When a free-standing Hf0.5Zr0.5O2 slab (parent phase: polar orthorhombic Pca21, orientation: (011), cation layers: 8) (polar axis c, Hf and Zr in alternate planes, with 3 H2O taken up on each face per 37 Å² cell) is calculated with r²SCAN on r²SCAN+rVV10 geometries (remark: not checked against measurements), the energy of the crystal that it was cut from relative to the bulk monoclinic (P21/c) phase is 54.6 meV per cation.
We ran LDA on r²SCAN+rVV10 geometries on a free-standing HfO2 slab (parent phase: polar orthorhombic Pca21, orientation: (101), cation layers: 8) (polar axis c, with 1 × (O replaced by 2 Cl) on each face per 36 Å² cell, faces named by its polarization as cut) (remark: not checked against measurements) and found that its energy of the crystal that it was cut from relative to the bulk monoclinic (P21/c) phase is 48.6 meV per cation.
We ran one-shot HSE06 on r²SCAN+rVV10 orbitals and geometries on a free-standing ZrO2 slab (parent phase: polar orthorhombic Pca21, orientation: (101), cation layers: 8) (polar axis c, with 1 NH3 taken up on each face per 37 Å² cell) (remark: not checked against measurements) and found that its energy of the crystal that it was cut from relative to the bulk monoclinic (P21/c) phase is 62.4 meV per cation.